crystal & space group & system & method & calculated band gap [eV] & measured \\
\hline
Ga$_{2}$AlB$_{3}$N$_{6}$ & P3m1 & - & revTPSS & 2.6 & - \\
W$_{2}$Mo$_{2}$S$_{7}$Se & P3m1 & - & HSE06@PBE & 1.1 & - \\
ScCu2AlO4 & P-3m1 & - & HSE06 hybrid DFT & 3.4 & - \\
ThAu2 & P6/mmm & at 4.5 GPa & r2SCAN meta-GGA & 0.0 & - \\
zinc-blende GaAs & F$\bar{4}$3m & - & GW (G0W0@LDA) & 1.2 & band gap = 1.42 eV (300 K, bulk) \\
YAH (YAlO$_{3}$) & - & - & HSE06@PBE & 5.4 & - \\
Cd$_{2}$AsI & - & freestanding sheet, on the lattice of Cd2AsBr & HSE06 hybrid DFT & 1.0 & - \\
NiTiCl$_{6}$ & R3 & +3% biaxial strain in the (0001) plane, other dimensions held & rev-vdW-DF2 & 1.2 & - \\
ordered AlP$_{0.4}$As$_{0.6}$ & R3m & - & DFT (PBE) & 1.4 & - \\
rutile GeO$_{2}$ & - & - & PBE0 & 4.3 & optical gap = 5.35 eV (rutile, direct-allowed transition) \\
ordered Sn$_{0.125}$Si$_{0.875}$C & P3m1 & -1.2% biaxial strain in the (0001) plane & HSEsol & 1.5 & - \\
CdSnO$_{2}$ & P4mm & on the lattice of MgSnO2 & HSE06@PBE & 1.0 & - \\
Hf$_{3}$Si$_{3}$N$_{8}$ & P$\bar{6}$ & - & HSE06@PBE & 3.5 & - \\
HfZrSi2O8 & P-4m2 & - & DFT (PBE) & 2.2 & - \\
Cd$_{3}$ZnTe$_{2}$Se$_{2}$ & Pm & - & DFT (PBEsol) & 0.3 & - \\
willemite-II Si3N4 & I-43d & +3% biaxial strain in the (001) plane & GFN1-xTB (tight binding) & 4.2 & unstrained Si3N4 (amorphous): band gap = 5.0 eV (approximate value) \\